DFT results

monoclinic ZnPb3STe2Se (Pm) by PBEsol → atomic volume 30 Å^3/atom
cubic TaAlSrBaO6 (F-43m) by r2SCAN → atomic volume 12 Å^3/atom
PbCdSSe (P63mc) by HISS → electron effective mass 0.48 m_e
trigonal SnCaSeO6 (P312) by PBEsol → enthalpy of formation -1.7 eV atom⁻¹
BaNi2Si2 (C2/m) by PBEsol → enthalpy of formation -0.6 eV atom⁻¹
GaMo2C MAX phase, +2% strain applied along the [1-100] axis by r2SCAN → atomic volume 13 Å^3/atom
tetragonal Au2Ti (I4/mmm), +2.4% axial strain along [100] at fixed cross-section by r2SCAN → DOS within ~0.2 eV of EF 0.474 states/eV per atom, mean Fermi speed 3.231 10⁵ m/s, spin polarization ratio near the Fermi energy 42.31 %, maximum site-projected spin moment 0.495 μ_B, strain energy 5.246 meV/atom, uniaxial stress σ (positive in tension) 3.930 GPa
orthorhombic ordered Ca0.75Sr0.25O (Cmmm) by PBEsol → lowest Γ-point phonon frequency excluding acoustic modes (imaginary reported as negative) 141.4 cm^-1, ε∞ (isotropic average) 3.878, lattice thermal conductivity at room temperature, averaged over x, y and z 8.931 W/(m K), orientation-averaged phonon thermal conductivity at room temperature for isotopically pure material 8.999 W/(m K), directionally averaged long-wavelength refractive index 1.969